Simulation summary

compound; symmetry; case; theory; remark; result
rearranged form of bare monoclinic HfO2(001), then modified (added HCl: 5.7 per nm²); -; recoil ejection of HfCl from the surface, 15.44 eV recoil of HfCl as a whole along the outward surface normal, 5 Hf-O and 1 Hf-Cl bonds to the surface, Hf 2.21 Å below the highest atom, 1.06 nm² cell, 0 K, single trajectory, departing fragment = kicked atoms plus any ligands still attached, minus any atoms that broke away; r2SCAN molecular dynamics; may be off, as the trajectory didn't conserve energy well; "vertical rise of the escaping fragment at 14.8 fs 0.54 Å; vertical rise of the escaping fragment at 29.8 fs 1.03 Å; vertical rise of the escaping fragment at 46.3 fs 1.51 Å; vertical rise of the escaping fragment at 65.8 fs 2.01 Å; vertical rise of the escaping fragment at 89.49 fs 2.52 Å; vertical rise of the escaping fragment at 117.97 fs 3.01 Å"
first TS of aqueous H2O2-mediated In-As bond oxidation in the InAs model cluster In(OH)2(H2O)-AsH2; -; "1 further explicit water, etchant at 1 mol/L, multistep oxidation; at this point: As-O forms and O-O breaks"; ωB97M-V/SMD//B3LYP-D4; probably too high, as this functional overestimates saddles with a long O-O bond; "In–As(leaving group) Wiberg bond index 0.82; IAO net charge q(In) of the central atom 1.33 e; IAO charge on the leaving As 0.01 e"
a Ti vacancy in a stack of monoclinic HfO2(001) between TiN(111) electrodes; -; in the electrode's outer plane at interface 1, at a site bonded to 1 Hf + 3 N + 1 O, 6.3×10¹³ per cm²; r2SCAN meta-GGA; "one site in one model; the defect moves or rebonds away from this site; only its sign was checked against measurements"; shift in electron barrier height (positive if the EWF increases) 0.25 eV
C_O near the a-HfO2/a-InGaZnO4 interface; -; 6.1 angstroms inside the InGaZnO4 (amorphous) from interface 1; HISS; "one site in one model; one charge is only metastable; the glass itself may hold the carrier; includes a wider rearrangement of the stack; an unsure charge correction; the same calculation in HSE06 missed its lab check"; trap energy ET − EV for the +6/+4 transition, with respect to the a-InGaZnO4 valence band 4.20 eV
Pca2₁ HfO2 with 6.25% Nd on cation sites, compensated by vacancies on 1.56% of O sites; -; in-plane lattice fixed to the polar phase's (111) plane at -2% biaxial strain, most stable orientation of this phase, one Hf30Nd2O63 special quasirandom structure; r2SCAN meta-GGA; "not checked against measurements; 4f levels left out"; calculated band-gap energy (counting any defect levels) 4.2 eV
Hf on N's site in free-standing monolayer h-BN; -; -; rev-vdW-DF2; "the same atoms are lower as another defect; depends on the cell's size; a lower bound, as the guest's own compounds aren't counted; not checked against measurements"; "E^f[D^0] at the B-rich limit, with hcp Hf as the Hf reservoir 7.71 eV; E^f[D^0] at the N-rich limit, with hcp Hf as the Hf reservoir 10.26 eV"
Cu; Fm-3m; Mo-Mo pair (Mo on Cu's site), 108-site supercell, 3.65 Å apart, on lattice sites 3.57 Å apart, sharing 4 host neighbours; r2SCAN meta-GGA; -; "change in relaxation volume upon pair formation 0.1 Å^3; maximum displacement d_max of the host atoms 0.06 Å; Bader charge on Mo 0.57 e; minimum Mo-Cu distance 2.56 Å; distance of the molybdenum atom from its nominal lattice position 0.04 Å"
alpha-quartz SiO2; P3221; Sn on Si's site next to interstitial Li, charge 0, spin 1/2, about C1 symmetry; HSE06 hybrid DFT; -; "summed spin population Σρ(Li) 0.00 electrons; summed spin population Σρ(O) 0.52 electrons; summed spin population Σρ(Si) 0.01 electrons; summed spin population Σρ(Sn) 0.47 electrons"
clean GaSb(110) surface; -; etch step CH3F(g) → CH3 (on 1 Sb) + F (on 1 Ga) (CH3F breaking its C-F bond), in-plane cell area of 1.58 nm²; r2SCAN+rVV10; not checked against measurements; "reactant adsorption energy (negative if bound) -0.40 eV; ΔE_rxn from isolated reactants to product -1.39 eV"
bare Ir(111) surface; -; "band of the rock of CH3 bonded to N (the 2nd highest in wavenumber of 4 such; one mode per cell) at the reacting site after the step Hf(NMe2)4 → Hf(NMe2)3* + NMe2*, simulation cell of 1.0 nm²"; DFT (PBEsol); "such values missed their lab check in r2SCAN+rVV10; the product may have lower forms"; vibrational frequency in the harmonic approximation 1141 cm^-1
elementary step Si2H6(ad) → SiH3SiH2(ad) + H(ad) on acac-modified Mo(110) (ligand density 2.3 nm⁻²); -; 1.75 nm² cell, acac: acetylacetonate; RPBE//rev-vdW-DF2; "not checked against measurements; it may split as it lands; an adsorbed state may be short-lived; the layer has a lower arrangement that the search missed"; ΔE of reaction with adsorbates at infinite separation -1.26 eV
beta-Ga2O3; C2/m; Al on Ga's site next to Li on Ga's site, charge -1, spin 1/2, on the Ga site with 4 O at a mean 1.84 Å and the Ga site with 6 O at a mean 2.00 Å, about C1 symmetry, nucleus: Ga with 4 O at 1.83 to 1.86 Å, 4.27 Å from the atom with the most spin; HSE06 hybrid DFT; the isotropic part lacks core polarization; "⁶⁹Ga principal hyperfine coupling constant (smallest in magnitude) -3.14 MHz; intermediate-magnitude principal value of the ⁶⁹Ga hyperfine tensor -3.67 MHz; largest-magnitude principal value of the ⁶⁹Ga hyperfine tensor -3.99 MHz"
reaction 9 Cu(dmap)2(g) + 15 [AlH(CH3)2]2(g) → Cu9Al4(s) + 18 Al(dmap)(CH3)2(g) + 8 Al(CH3)3(g) + 15 H2(g); -; dmap: 1-dimethylamino-2-propoxide; ωB97M-V with measured sublimation enthalpies and rev-vdW-DF2's formation energy of the solid; this method missed its lab check; ΔrH(298 K) -37.18 eV
the aqueous cleavage of the Ti-N bond of TiF3-NHTi(OH)3 (a cluster model of the oxidised surface of a nitride of Ti) by water; -; 3 further explicit waters, in pure water, hydrolysis; PBE0-D3(BJ)/SMD//B3LYP-D4; "this method missed its lab check; includes the metal's uptake of water; the metal may hold too few waters; forms with a further bridge, which can be much lower, were left out"; "G_rel of the reactant complex (RC) at 25 °C, with the infinitely separated reactants set to zero -69.4 kJ/mol; G(TS) − ΣG(isolated reactants) for Ti–N bond cleavage at 25 °C -35.3 kJ/mol; ΔG(separated reactants → product complex) at 25 °C -127.1 kJ/mol"
uncoated rutile-phase TiO2(110); -; ordered monolayer of the alcohol C12H26O (R-OH → RO* + H*, R = dodecyl, H* on a surface anion), grafting density 3.49 molecules/nm², 2 per simulation cell; rev-vdW-DF2; "this kind of calculation missed its lab check; sensitive to the slab's thickness; such changes were mostly too negative; protons moved, so the layer isn't quite the equation's product"; work function shift ΔΦ on coating (vacuum-level step, excluding band bending) -1.68 eV
theta-Al2O3; -; oxygen vacancy neighboring aluminum-site silicon, charge -1, at a 3-fold site of O, C1 symmetry, atom: the defect's Si, with 3 O and 1 Al as neighbours; RPBE at r2SCAN's lattice; -; highest single-atom vibrational wavenumber with all other atoms frozen 503 cm^-1